Computed values

the aqueous oxidation of the Si-Si bond of Si(SiH3)2(OH)-SiH3 (a cluster model of silicon) by H2O2, 3 further explicit waters, etchant at 1 mol/L, multistep oxidation by ωB97M-V/SMD//B3LYP-D4 (remark: this method missed its lab check) → Gibbs energy barrier at 25 °C (largest rise from the reactants or any minimum reached first) 103.2 kJ/mol, log10 of the Eyring rate per bond in s⁻¹ (25 °C, 1 mol/L of etchant) -5.3, log10 of the second-order Eyring rate constant per bond in L mol⁻¹ s⁻¹ (25 °C, dilute limit) -5.3
wet-etch step in which aqueous HF₂⁻ breaks the Ge-H bond of SiGe (modeled as the cluster GeH(SiH₃)₂-H), 3 more waters included explicitly, 1 mol dm⁻³ etchant, proceeds directly with no adduct by LC-ωPBE-D3(BJ)/SMD//B3LYP-D4 (remark: this method missed its lab check; ωB97M-V's barriers for Ge and SiGe are far above those from measured etch rates) → Gibbs energy barrier at 25 °C (largest rise from the reactants or any minimum reached first) 142.5 kJ/mol, log10 of the Eyring rate per bond in s⁻¹ (25 °C, 1 mol/L of etchant) -12.2
aqueous Si(OH)₃-CH₂SiH₃ + H₃PO₄ reaction (Si-C cleavage, SiC or SiCO cluster model), with 3 extra water molecules treated explicitly, 1 mol L⁻¹ etchant, via a dissociative pathway by LC-ωPBE-D3(BJ)/SMD//B3LYP-D4 (remark: this method missed its lab check) → Gibbs energy barrier at 25 °C (largest rise from the reactants or any minimum reached first) 148.3 kJ/mol, log10 of the Eyring rate per bond in s⁻¹ (25 °C, 1 mol/L of etchant) -13.2
hydrolytic cleavage of the germanium–silicon bond of the SiGe model compound GeHF₂-SiH₃ by H2O in an aqueous medium, 3 additional explicit water molecules, pure water, associative pathway, not the lowest one found by ωB97M-V/C-PCM//B3LYP-D4 (remark: this method missed its lab check; rough, as a constrained structure stands in for a saddle; ωB97M-V's barriers for Ge and SiGe are far above those from measured etch rates) → Gibbs energy barrier at 25 °C (largest rise from the reactants or any minimum reached first) 190.0 kJ/mol
aqueous cleavage of the Sb-O bond of Sb(OH)2-OSb(OH)2 (a cluster model of the native oxide of a III-V compound of Sb) by HF, with 3 extra explicit water molecules and 1 M etchant, via an associative route other than the lowest route identified by r2SCAN-D4/SMD//B3LYP-D4 (remark: this method missed its lab check; rough, as a constrained structure stands in for a saddle) → Gibbs energy barrier at 25 °C (largest rise from the reactants or any minimum reached first) 36.1 kJ/mol
Si–O bond cleavage in Si(OH)₃-OSiH₃ (a cluster model of SiO₂) by NH₃ in aqueous solution, 3 added explicit waters, c(etchant) = 1 mol/L, along the associative path by DLPNO-CCSD(T)/CBS//B3LYP-D4 plus ωB97M-V/SMD solvation (remark: this method missed its lab check) → Gibbs energy barrier at 25 °C (largest rise from the reactants or any minimum reached first) 124.9 kJ/mol, log10 of the Eyring rate per bond in s⁻¹ (25 °C, 1 mol/L of etchant) -9.1
reaction of the F⁻ anion with the silicon nitride model compound Si(NH₂)₂(OH)-NH₂ to break the Si–N bond under aqueous conditions, 3 added explicit waters, c(etchant) = 1 mol/L, along the associative path by DLPNO-CCSD(T)/CBS//B3LYP-D4 plus ωB97M-V/SMD solvation (remark: this method missed its lab check; ωB97M-V's Si-N barriers are far below those from measured etch rates) → Gibbs energy barrier at 25 °C (largest rise from the reactants or any minimum reached first) 65.6 kJ/mol, log10 of the Eyring rate per bond in s⁻¹ (25 °C, 1 mol/L of etchant) 1.3
OH⁻-induced Si–O bond scission in Si(CH₃)₂(OH)–OSiH₃ (low-k OSG cluster model) in aqueous solution, 3 added explicit waters, c(etchant) = 1 mol/L, along the associative path by PBE0-D3(BJ)/SMD//B3LYP-D4 (remark: this method missed its lab check) → Gibbs energy barrier at 25 °C (largest rise from the reactants or any minimum reached first) 69.5 kJ/mol, log10 of the Eyring rate per bond in s⁻¹ (25 °C, 1 mol/L of etchant) 0.6